formula, symmetry, system, method, remark, result, lab value
D03-ordered triiron aluminide, -, -, DFT (PBEsol), "doubtful: the average over energy may be far from the value at the Fermi level itself, and can even change the other way", density of states within about 0.4 eV of the Fermi level 1.044 states/eV per atom; spin polarisation near the Fermi level -20.39 %, -
β-mercury sulfide, -, -, DFT-LDA, doubtful, shear modulus (Hill average) 13.76 GPa; Young's modulus (Hill average) 38.63 GPa; elastic constant C11 75.11 GPa; elastic constant C12 62.78 GPa; elastic constant C44 23.35 GPa; Poisson's ratio (Hill average) 0.404, "C11 = 81.3 GPa (cubic), C12 = 62.2 GPa (cubic), C44 = 26.4 GPa (cubic)"
shandite Sn2Ni3S2, -, "Te_S defect, 1/8 substitution", DFT (PBEsol), doubtful, mean distance from the doped site to its 3 nearest neighbours 2.445 Å, -
Al4Cu3, No. 12, "(100) facet, t_film = 4.4 Å", DFT (PBE), -, density of states within about 0.2 eV of the Fermi level 0.365 states/eV per atom, -
Sn2Si5C, P-42m, -, DFT-LDA, -, theoretical band gap 0.00 eV, -
Al2AsSb, No. 115, "(100) facet, t_film = 19.1 Å", DFT (PBE), -, surface energy 0.59 J/m², -
ZnHgCdTe3, No. 8, "(010) facet, t_film = 6.9 Å", GLLB-SC, -, theoretical band gap 2.11 eV, -
MoW3Se4Te3S, No. 6, -, DFT (PBEsol), -, hole mass (harmonic mean over directions) 1.003 m_e, -
GeBi2Sb2Te7, No. 156, "neutral v_Bi defect (site 1 of 2), simulation box of 48 atoms", rVV10, doubtful, net spin moment of the cell 1.036 μB, -
ZnHg3S4, P-43m, -, DFT (PBEsol), -, energy of mixing from ZnS and HgS in the F-43m structure 12.94 meV/atom, -
Zr2CoNi3Si4, C222, -, SevenNet-l3i5 (machine-learned potential), -, bulk modulus 185 GPa, -
PtPd5Si3, Amm2, -, DFT (PBEsol), -, lowest optical phonon at the zone centre (negative if imaginary) 50.85 cm⁻¹, -
GaInO3, No. 155, -, DFT (PBE), -, theoretical band gap 1.38 eV, "GaInO3 (β-Ga2O3 type, C2/m): band gap = 3.3 eV (approximate)"
Cd4Mg2Te5S, No. 8, -, PBE+D3(BJ), doubtful: it includes the strain energy of another functional's geometry, formation energy -0.63 eV per atom, -
sodium cuprate(III), No. 12, "(100) facet, t_film = 8.6 Å", DFT (PBE), -, ionization potential 5.45 eV, -
Al3Cu, No. 123, "neutral v_Cu defect, simulation box of 32 atoms", DFT (PBE), doubtful, density of states within about 0.4 eV of the Fermi level 0.366 states/eV per atom, -